r2SCAN+rVV10 predicts that EuMg₅Sb₄ (P3̄m1, no. 164) has a g(E_F) of 0.075 per eV per atom.